We ran PBEsol on lanthanum on the hafnium site (La_Hf) in o-hafnium dioxide (space group Pca21) (1 of 8 replaced) and found that its net spin moment of the cell is 0.999 μB and its largest spin moment on one atom is 0.211 μB.

When copper on the nickel site (Cu_Ni) (next to 8 Ni and 4 Pt) in Ni3 Pt1 (space group Cmmm) (x_Cu = 8.33%) is calculated with PBEsol (remark: doubtful), the net spin moment of the cell is 7.749 μB.

We ran PBE on carbon on the nitrogen site (C_N) (site 2 of 2) in beta-trisilicon tetranitride (1 of 16 replaced) and found that its net spin moment of the cell is 0.999 μB and its largest spin moment on one atom is 0.359 μB.

We ran optB88-vdW on vanadium on the molybdenum site in cubic molybdic oxide (1 of 8 replaced) and found that its net spin moment of the cell is 0.003 μB and its largest spin moment on one atom is 0.000 μB.